Q: What does HSE06 on r2SCAN geometries give for an H atom (of a hydroxyl; nearest O at 1.027 and 1.53 Å; its O has Zn at 2.09 Å (which has 4 O), In at 2.18 Å (5 O), In at 2.23 Å (5 O)) at interstitial H (charge +1; as a hydroxyl; nearest metals In at 2.4 Å, In at 2.6 Å, Zn at 2.8 Å, Zn at 2.8 Å and Ga at 2.8 Å) in amorphous InGaZnO4 generated with a cooling rate of 270 K/ps (remark: such values missed their lab check, which had only other elements; a learned potential made the glass)?
A: The ²H quadrupole coupling constant C_Q is 0.141 MHz and the EFG asymmetry parameter η is 0.09.